Simulation summary

DFT (r2SCAN) run on In5AlAs6 (space group R3), neutral Cu interstitial, 24-atom cell, from the pure elements (remark: doubtful) finished: formation enthalpy = 1.82 eV
r2SCAN+SOC run on (110) tetragonal NbRu2RhAl2 surface (space group P4mm, #99), film thickness 8.6 Å finished: DOS within ~0.2 eV of E_F = 0.547 states/eV per atom
DFT-PBEsol run on monoclinic Co5In2Ni (space group Cm, #8) finished: net magnetization = 1.04 μ_B/atom
DFT-PBEsol run on Sr5Sn2, (001) film, about 8 Å thick, with Al for the outermost Sn finished: DOS within ~0.2 eV of E_F = 0.996 states/eV per atom
hybrid DFT (HSE06) run on (110) tetragonal HfTa5Mo4 surface (space group P4/mmm, #123), film thickness 9.1 Å (remark: doubtful: it includes the strain energy of another functional's geometry) finished: surface formation energy = 2.60 J/m²
hybrid DFT (HSE06) run on trigonal Mg2CdHgSe4 (space group P3m1, #156) finished: formation energy from the elements = -0.97 eV atom⁻¹
PET-MAD-S 1.6 (machine-learned potential) run on Cd3HgSe4 (space group Pmn21), Tl substituting for Hg, 1 in 4 finished: ΔE_sub = 0.11 eV
vdW-DF3-opt2 run on perovskite RbCuF3 (space group I4/mcm, #140) (remark: doubtful: it includes the strain energy of another functional's geometry) finished: formation energy from the elements = -2.19 eV atom⁻¹
DFT (r2SCAN) run on (101) tetragonal AuAlS2 surface (space group P42/m, #84), film thickness 4.2 Å finished: surface formation energy = 0.42 J/m²
hybrid DFT (HSE06) run on tetragonal Cu2HgSnS4 (space group I-42m, #121), Li incorporated on the Hg sublattice (LiHg), sublattice concentration 1/4 (remark: doubtful: it includes the strain energy of another functional's geometry) finished: ΔE_sub = -1.32 eV
HISS run on (100) orthorhombic ZrTi2GeO8 surface (space group Cmm2, #35), film thickness 9.7 Å (remark: doubtful: it includes the strain energy of another functional's geometry) finished: surface formation energy = 0.99 J/m²
DFT-PBEsol run on orthorhombic CaAl2Te4 (space group Cccm, #66), Bi incorporated on the Te sublattice (BiTe) (site 2 of 2), sublattice concentration 1/16 finished: total magnetic moment per cell = 1 μ_B, maximum local spin moment = 0.241 μ_B
DFT (r2SCAN) run on rhombohedral SrCaNF (space group R3m, #160) finished: lattice constant a = 3.644 angstrom, c-axis length = 17.79 angstrom
r2SCAN+SOC run on tetragonal Ag2Zn5Al (space group I4/mmm, #139), neutral Ag-on-Al antisite defect (AgAl), calculated in a cell of 32 atoms finished: DOS within ~0.4 eV of E_F = 0.258 states/eV per atom
vdW-DF3-opt2 run on delta-MoN (space group P63mc, #186), Pd incorporated on the Mo sublattice (PdMo) (site 1 of 2), sublattice concentration 1/16 (remark: doubtful: it includes the strain energy of another functional's geometry) finished: ΔE_sub = 3.28 eV
r2SCAN-L run on monoclinic ScInGa2N4 (space group C2/m, #12), neutral Ga-on-Sc antisite defect (GaSc), calculated in a cell of 32 atoms finished: calculated widest band gap in the vicinity of the Fermi level = 1.674 eV, calculated energy separation between the highest filled and lowest empty states = 1.674 eV
DFT-PBEsol run on orthorhombic V15Co (space group Cmmm, #65), Mn incorporated on the vanadium sublattice (Mn_V) (site 2 of 7), doped with 3.33% manganese finished: DOS within ~0.4 eV of E_F = 1.364 states/eV per atom
DFT-PBEsol run on (100) tetragonal Mn3Ni surface (space group I4/mmm, #139), film thickness 7.0 Å (remark: doubtful) finished: surface formation energy = 3.32 J/m²
r2SCAN+rVV10 run on orthorhombic Y4FeGe8 (space group Pmm2, #25), Ga incorporated on the Ge sublattice (GaGe) (site 1 of 8), sublattice concentration 1/16 finished: DOS within ~0.4 eV of E_F = 0.421 states/eV per atom, spin polarisation near the Fermi level = -20.25 %, total magnetic moment per cell = 4.559 μ_B, maximum local spin moment = 2.210 μ_B
DFT-PBEsol run on triclinic SnGe (space group P-1, #2), neutral vacancy on the Sn sublattice (VSn) (site 2 of 3), calculated in a cell of 24 atoms finished: DOS within ~0.4 eV of E_F = 0.178 states/eV per atom
DFT-PBEsol run on (100) orthorhombic Mg3Y2Co2 surface (space group Cmmm, #65), film thickness 3.7 Å finished: surface formation energy = 1.19 J/m²
hybrid DFT (HSE06) run on Cu10Sn5Te13I2 (space group Cm), middle pair (remark: doubtful: it includes the strain energy of another functional's geometry) finished: defect–defect interaction energy (negative if attractive) = -1.076 eV
DFT-PBEsol run on LaIrSiP (space group P4/nmm), Co substituting for Ir, 1 in 8 finished: ΔE_sub = 0.85 eV
DFT (LDA) run on (110) tetragonal NbRhAl2 surface (space group P4/mmm, #123), film thickness 10.4 Å (remark: doubtful: it includes the strain energy of another functional's geometry) finished: surface formation energy = 2.18 J/m²
DFT (r2SCAN) run on stannite Ag2CdGeSe4 (space group I-42m, #121), Hg incorporated on the Ag sublattice (HgAg), sublattice concentration 1/8 finished: calculated energy separation between the highest filled and lowest empty states = 0.000 eV
hybrid DFT (HSE06) run on (100) tetragonal CsLiCdTe2 surface (space group I-4m2, #119), film thickness 6.9 Å finished: calculated band-gap energy = 2.03 eV
DFT (r2SCAN) run on cubic RhSbS (space group P213, #198) finished: volume = 18.6 Å3/atom
hybrid DFT (HSE06) run on rhombohedral HgGeF6 (space group R-3, #148), Zn incorporated on the Hg sublattice (ZnHg), sublattice concentration 1/4 finished: ΔE_sub = -2.67 eV
WC run on Rh2In3 (space group P-3m1) finished: DOS within ~0.2 eV of E_F = 0.652 states/eV per atom
revPBE0 run on AgCu2PS4 (space group Pmn21), Sn substituting for Cu, 1 in 8 (remark: doubtful) finished: calculated widest band gap in the vicinity of the Fermi level = 1.458 eV
DFT-PBEsol run on (110) cubic MgTaRu2 surface (space group Fm-3m, #225), film thickness 4.4 Å finished: surface formation energy = 2.35 J/m²
DFT-PBEsol run on tetragonal SrLa2S2F4 (space group I4/mmm, #139), As incorporated on the S sublattice (AsS), sublattice concentration 1/8 finished: ΔE_sub = 3.37 eV